Simulation summary

crystal & space group & system & experiment & method & remark & result \\
\hline
α-cristobalite-like carbon dioxide & P4₁2₁2 & antimony replacing carbon, doped with 25% antimony & - & PBEsol & - & cell spin magnetic moment 0.989 μ_B; largest local magnetic moment (spin contribution) 0.154 μ_B \\
double perovskite Ba₂LiOsO₆ & - & - & - & PBEsol & - & DOS within ~0.2 eV of EF 0.465 states/eV per atom \\
trigonal platinum disulphide & P3̄m1 & neutral platinum self-interstitial, 27-atom supercell, S-rich conditions & - & optB88-vdW & doubtful: it includes the strain energy of another functional's geometry & E_f 4.94 eV \\
trigonal Ge₂Si & P3m1 & indium replacing germanium (site 6 of 8), doped with 12.5% indium & - & HSE06 & doubtful & cell spin magnetic moment 0.000 μ_B; largest local magnetic moment (spin contribution) 0.000 μ_B \\
monoclinic stannic chloride & P2/c & - & - & HSE06@PBE & - & theoretical band gap Eg 3.61 eV \\
wolfram & - & (110) slab, about 11 Å thick, with titanium in place of the outermost tungsten & - & RPBE & - & net magnetic moment μ 0.18 μB/atom \\
orthorhombic cupric selenate & Cmcm & - & - & MACE-MPA-0 (machine-learned potential) & - & volume per atom 13.0 Å³/atom \\
rhombohedral In₃AlP₃Sb & R3m & neutral aluminum-site vacancy, 32 atoms/cell & - & PBEsol & doubtful: the moment doesn't fit the electron count, so bands are partly filled on this k-mesh & cell spin magnetic moment 1.226 μ_B; largest local magnetic moment (spin contribution) 0.152 μ_B \\
BiSb3Se2Te4 & Cm & sheet, 3 layers & - & RPBE+D3 & doubtful & electron affinity (EA) 4.05 eV \\
1T-niobium(IV) sulfide & P3̄m1 & isolated sheet, layer count 3 & - & r2SCAN & - & WF 5.48 eV \\
monoclinic SnSi₂ & C2/m & - & - & PBE & - & volume per atom 25.0 Å³/atom \\
marcasite-type nickel diantimonide & - & - & - & LDA & - & DOS within ~0.2 eV of EF 0.409 states/eV per atom \\
trigonal CoAl₂ (112̄0) surface & P3̄m1 & 6.9 Å thick & - & PET-OMat-S (machine-learned potential) & - & surface formation energy 1.52 J/m^2 \\
cubic WAl₁₂ (001) surface & Im3̄ & 11.4 Å thick & - & PBEsol & doubtful: it includes the strain energy of another functional's geometry & surface formation energy 1.44 J/m^2 \\
zinc-blende SiGe & F-43m & (110) surface, 5.9 Å film, hydrogen-capped & - & r2SCAN & - & electron affinity (EA) 3.09 eV \\
rhombohedral Pb₅Sb (101̄0) surface & R32 & 5.2 Å thick & - & PBEsol & - & WF 4.11 eV \\
orthorhombic W₂Ta₃ & Fmmm & neutral oxygen interstitial defect, 35 atoms/cell & - & r2SCAN & - & DOS within ~0.4 eV of EF 0.696 states/eV per atom \\
phenacite-type trigermanium tetranitride & - & - & - & PBEsol & - & theoretical band gap Eg 2.13 eV \\
hcp Ag & P63/mmc & (0001) surface, 18.8 Å film & Ag (phase not stated): work function = 4.43 eV (approximate, surface-state dependent, photoelectric effect) & RPBE & - & WF 4.27 eV \\
tetragonal Sr₂ZrSnO₆ & I4/m & neutral strontium antisite on the zirconium site, pure-element reservoirs, 40-atom supercell & - & PBE & - & E_f 8.43 eV \\
BaHfS3 & P3m1 & (11-20) surface, 6.7 Å film & - & PBE0@PBE & - & electron affinity (EA) 2.70 eV \\
monoclinic ScGaO₃ (100) surface & C2/m & 12.5 Å thick & - & PBEsol & - & average nearest-neighbor distance ⟨dNN⟩ 1.884 Å; geometric slab thickness excluding atomic radii 10.38 Å; shortest nearest-neighbor distance 1.823 Å \\
ilmenite-type magnesium titanium trioxide & - & - & band gap = 3.7 eV (298 K) & HSEsol & - & theoretical band gap Eg 5.27 eV \\
rhombohedral La₂GeBr₂ & R3̄m & isolated sheet, 1 monolayer & - & r2SCAN+D3(BJ) & - & electron affinity (EA) 4.22 eV \\
YIn2GaN4 & Cm & (010) surface, 7.1 Å film & - & PBE & - & surface formation energy 1.06 J/m^2 \\
rocksalt aluminium arsenide & - & - & - & PBEsol & - & DOS within ~0.2 eV of EF 0.395 states/eV per atom; mean magnitude of the group velocity on the Fermi surface 7.581 10⁵ m/s \\
rhombohedral tin monotelluride & R3̄m & at a (0001) biaxial strain of +0.75% & - & PBEsol & - & length of lattice vector a 4.481 Å; c-axis length 10.76 Å \\
rhombohedral ScInAl₂S₆ & R3 & mercury replacing aluminum (site 1 of 2), 1 out of 8 & - & PBE0 & - & theoretical maximum gap around the Fermi energy 2.465 eV; cell spin magnetic moment 1 μ_B; largest local magnetic moment (spin contribution) 0.095 μ_B \\
trigonal cadmium metaarsenate & P3̄1m & - & - & HSE06@PBE & - & theoretical minimum direct energy gap 4.125 eV \\
orthorhombic YSc₄GaN₆ & Cmmm & - & - & r2SCAN & - & CBM effective mass 0.29 m_e \\
InGaSSe & R3m & sheet, 1 layer & - & PBE+D3(BJ) & - & E_form -0.50 eV atom⁻¹ \\
rhombohedral Hf₂Ti₂C₃N & R3̄m & neutral carbon self-interstitial, 32 atoms/cell & - & PBEsol & - & DOS within ~0.4 eV of EF 0.218 states/eV per atom \\